When neutral Vac_W (site 1 of 2) in rhombohedral CW (space group No. 160) (supercell size: 28 atoms) is calculated with rev-vdW-DF2, the average outward movement of the atoms coordinating the defect site is 0.055 Å and the maximum atomic displacement in the host lattice is 0.156 Å.
We ran DFT-PBE on neutral Vac_Sb (site 2 of 3) in monoclinic As2Ga6PSb3 (space group No. 6) (supercell size: 24 atoms) and found that its average outward movement of the atoms coordinating the defect site is -0.122 Å and its maximum atomic displacement in the host lattice is 0.644 Å.
When neutral Vac_Sn in orthorhombic S3SeSnTi (space group No. 46) (supercell size: 24 atoms) is calculated with DFT-PBE, the average outward movement of the atoms coordinating the defect site is -0.330 Å and the maximum atomic displacement in the host lattice is 2.144 Å.
When neutral Vac_Ti in rhombohedral CNTaTi (space group No. 160) (supercell size: 28 atoms) is calculated with DFT-PBE, the average outward movement of the atoms coordinating the defect site is 0.067 Å and the maximum atomic displacement in the host lattice is 0.136 Å.
When neutral Se_Hg in orthorhombic CdHgSSe (space group No. 25) (supercell size: 32 atoms) is calculated with DFT-PBE, the average outward movement of the atoms coordinating the defect site is -0.031 Å and the maximum atomic displacement in the host lattice is 0.578 Å.
We ran DFT-PBE on a neutral Ag vacancy in KMo2AgC2 (space group P-6m2) (24-atom cell) and found that its average outward movement of the atoms coordinating the defect site is 0.056 Å and its maximum atomic displacement in the host lattice is 0.265 Å.
We ran DFT-PBEsol on a neutral Ta vacancy (site 1 of 2) in Ta2WMoC4 (space group Amm2) (24-atom cell) and found that its average outward movement of the atoms coordinating the defect site is 0.119 Å and its maximum atomic displacement in the host lattice is 0.151 Å.
We ran DFT-r2SCAN on a neutral Te vacancy (site 3 of 4) in Pt3Se2Te4 (space group Cm) (27-atom cell) and found that its average outward movement of the atoms coordinating the defect site is 0.062 Å and its maximum atomic displacement in the host lattice is 0.146 Å.